According to MACE-MPA-0 (machine-learned potential), GdScO3 (P3m1) has a C11 of 222.0 GPa, a C12 of 142.8 GPa, a C13 of 92.65 GPa, a C33 of 162.0 GPa and a C44 of 70.05 GPa.

At the DFT-r2SCAN level, ZrOS (F-43m) (remark: doubtful: the cell is unstable against strain in DFT) shows a C11 of 301.7 GPa, a C12 of 77.20 GPa and a C44 of -2202 GPa.

According to DFT-PBEsol, Mg3SeTe2 (P-6m2) (remark: doubtful: the cell is unstable against strain in DFT) has a C11 of 93.52 GPa, a C12 of 34.01 GPa, a C13 of 25.83 GPa, a C33 of 119.6 GPa and a C44 of -81.62 GPa.

At the DFT-PBEsol level, TaGe (F-43m) (remark: doubtful: the cell is unstable against strain in DFT) shows a C11 of 105.3 GPa, a C12 of 94.26 GPa and a C44 of -14.57 GPa.